First-principles data

r²SCAN gives GaLiSi2O6 [#28] a magnetic moment of 0.00 Bohr magnetons per atom.
r²SCAN gives MnCsSeS [#71] a site magnetic moment (max.) of 3.46 μ_B and a magnetic polarization J of 0.00 T.
HSE06+D3 predicts that ZrNa2Cl6 [#162] has a calculated smallest direct band-gap energy Eg,dir of 4.97 eV and a volumetric mass density of 2.65 g/cc. As measured, ZrNa2Cl6 (P-3m1) has a density of 2.43 g/cm³ (298 K).
r²SCAN gives RhSi3P3 [#160] a magnetic moment of 0.00 Bohr magnetons per atom.